{"formula": "nickel (Ni)", "sg": "No. 225", "case": "free-standing (100) nanofilm (thickness 2.94 nm), 17-layer slab at 300 K, current in the [011] direction", "xc": "DFT-PBEsol", "remark": "not checked against measurements", "ballistic electrical conductance per unit width with a rigid -0.2 eV shift of the Fermi level [G₀/nm]": 58.1, "ballistic electrical conductance per unit width with a rigid -0.1 eV shift of the Fermi level [G₀/nm]": 60.1, "ballistic electrical conductance per unit width with a rigid +0.1 eV shift of the Fermi level [G₀/nm]": 62.4, "ballistic electrical conductance per unit width with a rigid +0.2 eV shift of the Fermi level [G₀/nm]": 54.7}
{"formula": "platinum (Pt)", "sg": "No. 225", "case": "free-standing (111) nanofilm (thickness 1.13 nm), slab of 5 atomic layers, ordered N adlayer (7.5 atoms/nm²) on the top surface, 300 K, transport along [101̄]", "xc": "RPBE on rescaled PBEsol geometries", "remark": "not checked against measurements", "ballistic electrical conductance per unit width with a rigid -0.2 eV shift of the Fermi level [G₀/nm]": 18.7, "ballistic electrical conductance per unit width with a rigid -0.1 eV shift of the Fermi level [G₀/nm]": 19.6, "ballistic electrical conductance per unit width with a rigid +0.1 eV shift of the Fermi level [G₀/nm]": 15.3, "ballistic electrical conductance per unit width with a rigid +0.2 eV shift of the Fermi level [G₀/nm]": 12.6}
{"formula": "cobalt monosilicide (CoSi)", "sg": "No. 198", "case": "free-standing (100) nanofilm (thickness 1.75 nm), 32-atomic-layer slab, both sides Co/Si-terminated and cleaved 0.87 Å above the next Co/Si plane, top side covered by an ordered F overlayer (5.2 atoms nm⁻²), at 300 K, current parallel to the more conductive in-plane <100> axis", "xc": "DFT-r2SCAN", "remark": "not checked against measurements; magnetic here, unlike the bulk, perhaps spuriously; functionals differ widely on its moments", "ballistic conductance per unit width [G₀/nm]": 3.97, "ballistic Landauer conductance per cross-sectional area G/A [×10¹⁵ S/m²]": 0.175, "(G_bal/A)/(G_bal/A)_bulk": 2.67, "σ/σ_bulk (same constant τ)": 2.87, "majority-spin fraction of the ballistic conductance [%]": 53, "fraction of the adsorbate-free film's ballistic conductance along the same lattice direction": 0.899}
{"formula": "tantalum carbide (TaC)", "sg": "No. 225", "case": "free-standing (111) nanofilm (thickness 2.97 nm), conduction along [12̄1] at 300 K, 23 layers of atoms, each face ending in tantalum", "xc": "DFT-r2SCAN", "remark": "not checked against measurements", "ballistic electrical conductance per unit width with a rigid -0.2 eV shift of the Fermi level [G₀/nm]": 22.8, "ballistic electrical conductance per unit width with a rigid -0.1 eV shift of the Fermi level [G₀/nm]": 21.8, "ballistic electrical conductance per unit width with a rigid +0.1 eV shift of the Fermi level [G₀/nm]": 19.3, "ballistic electrical conductance per unit width with a rigid +0.2 eV shift of the Fermi level [G₀/nm]": 22.3}